First-principles data

Zn_In near the a-HfO2/a-In2O3 interface (z = 3.1 Å into amorphous In2O3, with z = 0 at interface 1) was studied in HISS (remark: one site in one model; the glass itself may hold the carrier; includes a wider rearrangement of the stack; involves a charge at which the stack's own anions bond to each other; the same calculation in HSE06 missed its lab check), where its thermodynamic transition level ε(+2/+1) relative to the valence band maximum of amorphous In2O3 equals 0.88 eV.